compound; space group; method; resistivity of a square wire of width 8 nm at 300 K [uOhm cm]
trigonal ZrNb2C3; P-3m1, #164; DFT (PBEsol); 35.4
tetragonal LuCuAs2; P4/nmm, #129; DFT (PBEsol); 30.4
rhombohedral AgAs3; R-3m, #166; DFT (PBEsol); 29.7
Ti2SnSi3; Pmmn; DFT (PBEsol); 42.5
orthorhombic TiMoB2; Amm2, #38; DFT (PBEsol); 28.9
orthorhombic Hf3ZnN; Cmcm, #63; DFT (PBEsol); 32.9
rocksalt hafnium monocarbide; Fm-3m, #225; DFT (PBEsol); 37.7
AlB2-type niobium diboride; P6/mmm, #191; DFT (PBEsol); 15.9